- ordered Hf0.5Zr0.5O2 [Pc, #7], W_Hf-C_O associate, chemically ordered alloy, most stable configuration at every charge state: HSE06 (remark: not checked against measurements) lowest principal value of the elastic dipole (positive if it expands the crystal) (charge 0) -4.6 eV, middle principal value of the elastic dipole (positive if it expands the crystal) (charge 0) -0.9 eV, highest principal value of the elastic dipole (positive if it expands the crystal) (charge 0) 3.7 eV
- 4H-silicon carbide, Cl_C-B_C associate, most stable configuration of each charge state: DD-r²SCAN (remark: not checked against measurements) lowest principal value of the elastic dipole (positive if it expands the crystal) (charge +2, Fermi level at the valence band top) 14.7 eV, middle principal value of the elastic dipole (positive if it expands the crystal) (charge +2, Fermi level at the valence band top) 25.5 eV, highest principal value of the elastic dipole (positive if it expands the crystal) (charge +2, Fermi level at the valence band top) 25.8 eV
- θ-alumina, H_i-N_O associate, most stable configuration of each charge state: DD-r²SCAN (remark: not checked against measurements) lowest principal value of the elastic dipole (positive if it expands the crystal) (charge 0) 2.7 eV, middle principal value of the elastic dipole (positive if it expands the crystal) (charge 0) 4.6 eV, highest principal value of the elastic dipole (positive if it expands the crystal) (charge 0) 7.4 eV
- cubic yttrium oxide, Ge_Y-Ge_Y associate, most stable configuration of each charge state: DD-r²SCAN (remark: not checked against measurements) lowest principal value of the elastic dipole (positive if it expands the crystal) (charge 0) -9.9 eV, middle principal value of the elastic dipole (positive if it expands the crystal) (charge 0) -5.1 eV, highest principal value of the elastic dipole (positive if it expands the crystal) (charge 0) -3.2 eV
- rutile germanium dioxide [P4_2/mnm, #136], Tc_Ge defect, most stable configuration of each charge state: r²SCAN (remark: the supercell may bias an open shell's anisotropy; not checked against measurements) lowest principal value of the elastic dipole (positive if it expands the crystal) (charge +2, Fermi level at the valence band top) 4.3 eV, middle principal value of the elastic dipole (positive if it expands the crystal) (charge +2, Fermi level at the valence band top) 10.5 eV, highest principal value of the elastic dipole (positive if it expands the crystal) (charge +2, Fermi level at the valence band top) 12.1 eV
- alpha-quartz SiO2 [P3221], C on Si's site next to N on O's site, in its lowest form at each charge: DD-r²SCAN (remark: the supercell may bias an open shell's anisotropy; not checked against measurements) lowest principal value of the elastic dipole (positive if it expands the crystal) (charge 0) -8.7 eV, middle principal value of the elastic dipole (positive if it expands the crystal) (charge 0) -7.3 eV, highest principal value of the elastic dipole (positive if it expands the crystal) (charge 0) -2.7 eV
- AlN (aluminum nitride), Zr_Al-Zn_Al associate, most stable configuration of each charge state: HSE06 (remark: not checked against measurements) lowest principal value of the elastic dipole (positive if it expands the crystal) (charge 0) 11.8 eV, middle principal value of the elastic dipole (positive if it expands the crystal) (charge 0) 17.9 eV, highest principal value of the elastic dipole (positive if it expands the crystal) (charge 0) 18.6 eV
- monoclinic gallium oxide, Ge_Ga-C_O associate, most stable configuration of each charge state: DD-r²SCAN (remark: not checked against measurements) lowest principal value of the elastic dipole (positive if it expands the crystal) (charge +1, Fermi level at the valence band top) -7.4 eV, middle principal value of the elastic dipole (positive if it expands the crystal) (charge +1, Fermi level at the valence band top) 8.4 eV, highest principal value of the elastic dipole (positive if it expands the crystal) (charge +1, Fermi level at the valence band top) 10.3 eV
- wurtzite ZnO [P63mc], S on O's site next to S on O's site, in its lowest form at each charge: HSE06 (remark: the pair may not be bound; not checked against measurements) lowest principal value of the elastic dipole (positive if it expands the crystal) (charge 0) 22.0 eV, middle principal value of the elastic dipole (positive if it expands the crystal) (charge 0) 22.0 eV, highest principal value of the elastic dipole (positive if it expands the crystal) (charge 0) 22.9 eV
- monoclinic hafnium oxide, Cu_i-Zr_Hf associate, most stable configuration of each charge state: DD-r²SCAN (remark: the supercell may bias an open shell's anisotropy; not checked against measurements) lowest principal value of the elastic dipole (positive if it expands the crystal) (charge +2, Fermi level at the valence band top) 1.7 eV, middle principal value of the elastic dipole (positive if it expands the crystal) (charge +2, Fermi level at the valence band top) 10.5 eV, highest principal value of the elastic dipole (positive if it expands the crystal) (charge +2, Fermi level at the valence band top) 14.9 eV
- cassiterite (tin dioxide), Os_Sn defect, most stable configuration of each charge state: r²SCAN (remark: not checked against measurements) lowest principal value of the elastic dipole (positive if it expands the crystal) (charge +2, Fermi level at the valence band top) -8.0 eV, middle principal value of the elastic dipole (positive if it expands the crystal) (charge +2, Fermi level at the valence band top) -7.0 eV, highest principal value of the elastic dipole (positive if it expands the crystal) (charge +2, Fermi level at the valence band top) -1.1 eV
- diamond-cubic Ge [Fd-3m], Ga on Ge's site next to N on Ge's site, in its lowest form at each charge: DD-r²SCAN lowest principal value of the elastic dipole (positive if it expands the crystal) (charge -2, Fermi level at the valence band top) -14.4 eV, middle principal value of the elastic dipole (positive if it expands the crystal) (charge -2, Fermi level at the valence band top) -14.2 eV, highest principal value of the elastic dipole (positive if it expands the crystal) (charge -2, Fermi level at the valence band top) 5.1 eV
- GaN (gallium nitride), N_i-Mn_Ga associate, most stable configuration of each charge state: r²SCAN (remark: not checked against measurements) lowest principal value of the elastic dipole (positive if it expands the crystal) (charge 0) 8.9 eV, middle principal value of the elastic dipole (positive if it expands the crystal) (charge 0) 10.6 eV, highest principal value of the elastic dipole (positive if it expands the crystal) (charge 0) 21.2 eV
- Ta [Im-3m], Zn on Ta's site next to a vacancy of Ta, in the lowest form on its migration path: r²SCAN (remark: a rival form or path lies close; the same calculation in PBEsol missed its lab check) lowest principal value of the elastic dipole (positive if it expands the crystal) -15.6 eV, middle principal value of the elastic dipole (positive if it expands the crystal) -15.6 eV, highest principal value of the elastic dipole (positive if it expands the crystal) -14.5 eV
- orthorhombic Si2N2O (disilicon dinitride oxide) [Cmc2_1, #36], B_Si-Al_Si associate, most stable configuration of each charge state: DD-r²SCAN (remark: the supercell may bias an open shell's anisotropy; not checked against measurements) lowest principal value of the elastic dipole (positive if it expands the crystal) (charge -1, Fermi level at the valence band top) -2.6 eV, middle principal value of the elastic dipole (positive if it expands the crystal) (charge -1, Fermi level at the valence band top) 1.0 eV, highest principal value of the elastic dipole (positive if it expands the crystal) (charge -1, Fermi level at the valence band top) 1.8 eV
- CuAu-I ordered In0.5Ga0.5As, H_i-Be_Ga associate, chemically ordered alloy, most stable configuration at every charge state: HSE06 (remark: not checked against measurements) lowest principal value of the elastic dipole (positive if it expands the crystal) (charge 0) -2.2 eV, middle principal value of the elastic dipole (positive if it expands the crystal) (charge 0) -1.5 eV, highest principal value of the elastic dipole (positive if it expands the crystal) (charge 0) 3.0 eV
- cubic CaF2 (calcium fluoride) [Fm-3m, #225], F_i-V_Ca associate, most stable configuration of each charge state: HSE06 (remark: the supercell may bias an open shell's anisotropy; not checked against measurements) lowest principal value of the elastic dipole (positive if it expands the crystal) (charge 0) 3.1 eV, middle principal value of the elastic dipole (positive if it expands the crystal) (charge 0) 7.9 eV, highest principal value of the elastic dipole (positive if it expands the crystal) (charge 0) 9.1 eV
- GaP (gallium phosphide), V_Ga-Cd_Ga associate, most stable configuration of each charge state: DD-r²SCAN (remark: the pair may not be bound; not checked against measurements) lowest principal value of the elastic dipole (positive if it expands the crystal) (charge -4, Fermi level at the valence band top) -1.3 eV, middle principal value of the elastic dipole (positive if it expands the crystal) (charge -4, Fermi level at the valence band top) -0.4 eV, highest principal value of the elastic dipole (positive if it expands the crystal) (charge -4, Fermi level at the valence band top) 0.4 eV
- zircon-type hafnium silicate, B_Si-Al_Si associate, most stable configuration of each charge state: HSEsol (remark: the supercell may bias an open shell's anisotropy; not checked against measurements) lowest principal value of the elastic dipole (positive if it expands the crystal) (charge -1, Fermi level at the valence band top) -4.2 eV, middle principal value of the elastic dipole (positive if it expands the crystal) (charge -1, Fermi level at the valence band top) -1.6 eV, highest principal value of the elastic dipole (positive if it expands the crystal) (charge -1, Fermi level at the valence band top) 1.5 eV
- monoclinic zirconia, Si_Zr-Ge_Zr associate, most stable configuration of each charge state: DD-r²SCAN (remark: the supercell may bias an open shell's anisotropy; not checked against measurements) lowest principal value of the elastic dipole (positive if it expands the crystal) (charge +1, Fermi level at the valence band top) -13.5 eV, middle principal value of the elastic dipole (positive if it expands the crystal) (charge +1, Fermi level at the valence band top) -9.2 eV, highest principal value of the elastic dipole (positive if it expands the crystal) (charge +1, Fermi level at the valence band top) 1.8 eV
- wurtzite beryllium oxide [P6_3mc, #186], V_O-Cl_O associate, in the most stable geometry along its diffusion pathway: PBEsol (remark: a rival form or path lies close; not checked against measurements) lowest principal value of the elastic dipole (positive if it expands the crystal) (charge +1, Fermi level at the valence band top) 9.3 eV, middle principal value of the elastic dipole (positive if it expands the crystal) (charge +1, Fermi level at the valence band top) 10.0 eV, highest principal value of the elastic dipole (positive if it expands the crystal) (charge +1, Fermi level at the valence band top) 15.5 eV
- ZnTe [F-43m], P on Te's site next to a vacancy of Zn, in its lowest form at each charge: HSE06 (remark: the pair may not be bound; not checked against measurements) lowest principal value of the elastic dipole (positive if it expands the crystal) (charge -3, Fermi level at the valence band top) -9.2 eV, middle principal value of the elastic dipole (positive if it expands the crystal) (charge -3, Fermi level at the valence band top) -9.2 eV, highest principal value of the elastic dipole (positive if it expands the crystal) (charge -3, Fermi level at the valence band top) -8.0 eV
- β-silicon nitride, P_Si-Hf_Si associate, most stable configuration of each charge state: HSE06 (remark: not checked against measurements) lowest principal value of the elastic dipole (positive if it expands the crystal) (charge +1, Fermi level at the valence band top) 6.8 eV, middle principal value of the elastic dipole (positive if it expands the crystal) (charge +1, Fermi level at the valence band top) 16.2 eV, highest principal value of the elastic dipole (positive if it expands the crystal) (charge +1, Fermi level at the valence band top) 19.6 eV
- Si (silicon), O_i-Au_Si associate, most stable configuration of each charge state: DD-r²SCAN lowest principal value of the elastic dipole (positive if it expands the crystal) (charge 0) 0.0 eV, middle principal value of the elastic dipole (positive if it expands the crystal) (charge 0) 4.7 eV, highest principal value of the elastic dipole (positive if it expands the crystal) (charge 0) 20.2 eV